DFT results

| Formula | Space group | Functional | Result |
|---|---|---|---|
| cubic intermetallic Sr7Ca | No. 225 | r²SCAN | mean interband ε″ (800–2500 nm) 24 |
| Cu3Ir4O12 | Im-3 | r²SCAN+U | reflectivity at 450 nm 25 %; reflectivity at 550 nm 24 %; reflectivity at 633 nm 16 %; reflectivity at 650 nm 15 % |
| monoclinic intermetallic Zn3InGa2 | No. 12 | r²SCAN | ρλ product along the least favorable axis 13.6 ×10⁻¹⁶ Ω m² |
| orthorhombic Rb2KCuO2 (rubidium potassium copper oxide) | No. 58 | r²SCAN | shortest Cu–O distance 1.79 Å; shortest Rb–O distance 2.73 Å; shortest K–O distance 2.87 Å |
| Sc6MgBi2 | P-62m | r²SCAN | Vzz(Mg) 0.99 ×10²¹ V/m²; EFG asymmetry parameter η at the Mg site 0.00; absolute value of eQV_zz/h at the magnesium nucleus 4.75 MHz; frequency of the uppermost Mg NQR line 1.42 MHz; Vzz(Bi) 6.74 ×10²¹ V/m²; EFG asymmetry parameter η at the Bi site 0.00 |
| Ba2EuPaO6 | P21/c | r²SCAN | average QTAIM atomic volume of Ba 24.2 Å³; average QTAIM atomic volume of Eu 15.1 Å³; average QTAIM atomic volume of Pa 15.4 Å³; average QTAIM atomic volume of O 15.4 Å³ |
| tetragonal Sr2Pt3AuAs4 (strontium platinum gold arsenide) | No. 115 | r²SCAN | Pt 5d PDOS per atom integrated over occupied states 9.0; barycentre of the filled part of the Pt 5d band referenced to the Fermi energy -3.55 eV; Au 5d PDOS per atom integrated over occupied states 9.7; barycentre of the filled part of the Au 5d band referenced to the Fermi energy -4.82 eV; As 4s PDOS per atom integrated over occupied states 1.8; barycentre of the filled part of the As 4s band referenced to the Fermi energy -11.41 eV |
| tetragonal intermetallic FePt6Ag | No. 123 | r²SCAN | ε1 at 633 nm -18; optical dielectric constant (imaginary part, 633 nm) 28 |
| rhombohedral MgMn3I8 (magnesium manganese iodide) | No. 166 | r²SCAN+U+rVV10 | conduction-band effective mass parallel to the ab plane 0.96 mₑ |
| PtCu2Zn | P4/mmm | r²SCAN | C_abs/V of a small sphere in water (400–700 nm) 19 μm²/μm³; C_abs/V of a small sphere in water (700–1350 nm) 4.1 μm²/μm³ |
| monoclinic AgTeF5 | No. 15 | r²SCAN+SOC | valence-band spin splitting 0.00 meV; valence-band spin-splitting constant 0.00 eV Å; conduction-band spin splitting 0.00 meV; conduction band spin splitting parameter αc 0.00 eV Å |
| orthorhombic intermetallic Hf2Zn3Ga | No. 69 | r²SCAN | bulk modulus K 126 GPa |
| rhombohedral MgHgSeS | No. 160 | r²SCAN+rVV10 | B/G 3.59; vl 3.73 km s⁻¹; transverse sound velocity 1.68 km s⁻¹; average elastic wave velocity vm 1.89 km s⁻¹; Debye temperature TD 191 K; theoretical minimum κL 0.45 W/(m·K) |
| C20H24Cl4N2O4Pd | P-1 | r²SCAN+rVV10 | me* (DOS) 11 mₑ; Nc at room temperature 9.2e+20 per cm³; E_CB2 − E_CB1 0.02 eV; mh 6.1 mₑ; effective hole mass for density of states calculations 6.3 mₑ; Nv at room temperature 4e+20 per cm³ |
| monoclinic RbMoBr3Cl3 | No. 8 | r²SCAN+U+rVV10 | average Bader charge of Rb 0.88 e; average Bader charge of Mo 2.00 e; average Bader charge of Br -0.43 e; average Bader charge of Cl -0.52 e |
| monoclinic C6H12N2O4 | No. 4 | r²SCAN+rVV10 | E_hull 123 meV atom⁻¹; cohesive energy Ec 4.48 eV per atom; volumetric mass density 1.50 g/cm3 |